Calculated properties

r2SCAN gives LiNdP4O12 (C2/c) (at 300 K) a frequency below which heat is carried (50%) of 52 cm-1 and a frequency below which heat is carried (90%) of 148 cm-1.
r2SCAN predicts that orthorhombic Cu2MgSiSe2S2 (Fmm2) (at 600 kelvin) has a lattice thermal conductivity of 2.5 W/(m K), an isotopically pure lattice thermal conductivity of 2.5 W/(m K), a lattice thermal conductivity in 100 nm grains of 1.6 W/(m K), a lattice thermal diffusivity of 1.2 mm²/s, an isochoric heat capacity of 2.00 MJ/(m³ K) and a heat capacity weighted anharmonic linewidth percent of frequency of 5.8.
r²SCAN + SOC gives electrons in LiNbO2 (P63/mmc) a highest power factor over relaxation time (300 K) of 19 ×10¹⁰ W/(m K² s), a highest power factor over relaxation time (600 K) of 44 ×10¹⁰ W/(m K² s) and a highest power factor over relaxation time (900 K) of 65 ×10¹⁰ W/(m K² s).
HSE06 + SOC predicts that p-type carriers in trigonal Ba3Sc2WO9 (P-3m1) has a Seebeck coefficient at 300 K (doping 1e+18 per cm³) of 677 μV/K, a Seebeck coefficient at 300 K (doping 1e+19 per cm³) of 481 μV/K, a Seebeck coefficient at 300 K (doping 1e+20 per cm³) of 299 μV/K and a Seebeck coefficient at 300 K (doping 1e+21 per cm³) of 152 μV/K.
r2SCAN gives RbLiZn2O3 (P42/mnm) a strongest infrared line of 405 cm-1, a strongest infrared line's intensity of 692 km/mol, a total infrared intensity of 3136 km/mol and a highest polar longitudinal frequency of 635 cm-1.
r2SCAN gives CaZrO3 (R3c) a strongest Raman line of 504 cm-1, a strongest Raman line percent of area of 16, a strongest Raman line efficiency of 69 ×10⁻⁹ per cm per sr, a total Raman efficiency of 430 ×10⁻⁹ per cm per sr and a mean electronic permittivity of 4.14.
r2SCAN predicts that trigonal BaGe4O9 (P321) (at 600 kelvin) has a median speed (heat carriers along the worst direction) of 1.8 km/s and a median lifetime (heat carriers along the worst direction) of 7.2 ps.
r2SCAN gives Ag2BeSiTe4 (I-4) a powder d of 78.5 pm/V, a largest d with pump and harmonic polarised alike of 107 pm/V and a Miller ratio of 0.149 pm/V.
HSE06 + SOC gives n-type conduction in trigonal MgZnO2 (P3m1) a highest power factor over relaxation time (300 K) of 2.3 ×10¹⁰ W/(m K² s), a highest power factor over relaxation time (600 K) of 6.4 ×10¹⁰ W/(m K² s) and a highest power factor over relaxation time (900 K) of 11 ×10¹⁰ W/(m K² s).
r²SCAN+U predicts that CuMnO3 (P-1) has a mean on site force constant (Cu) of 181 N/m, a mean on site force constant (Mn) of 434 N/m and a mean on site force constant (O) of 229 N/m.
r2SCAN predicts that orthorhombic LiSi2N3 (Cmc2_1) has a nearest neighbours (Si–N) of 1.68 Å and a nearest neighbours (Li–N) of 2.06 Å.
r²SCAN+U and HSE06 gives rhombohedral FeAl(BO3)2 (R-3) a strongest infrared line of 1237 cm-1, a strongest infrared line's intensity of 5278 km/mol, a total infrared intensity of 10061 km/mol and a highest polar longitudinal frequency of 1418 cm-1.